DFT results

Q: What does DFT (PBEsol) give for Si substituting for Ga in Ni3Zn3Ga (space group R-3m) (1 in 4)?
A: The electronic DOS in a window of about ±0.4 eV centered on the Fermi energy is 0.453 states/eV per atom.